[r²SCAN] amorphous In-Ga-O with In:Ga = 2:1, In atom (bonded to 7 O; to 6 O without the defect; 3.81 Å from the defect) at interstitial H (charge +1; as a hydroxyl; nearest metals Ga at 2.5 Å, In at 2.7 Å, In at 2.8 Å, Ga at 3.1 Å and In at 3.1 Å) (remark: such values missed their lab check, which had only other elements; a learned potential made the glass; includes a lasting rearrangement of the glass): ¹¹⁵In quadrupolar coupling constant C_Q = 147 MHz, ηQ = 0.23
[HSE06 on r²SCAN geometries] amorphous In-Ga-O with In:Ga = 3:1, In atom (bonded to 6 O at 2.08 to 2.29 Å), defect-free, quenched sample 5 (remark: such values missed their lab check, which had only other elements; a learned potential made the glass): ¹¹⁵In quadrupolar coupling constant C_Q = 310 MHz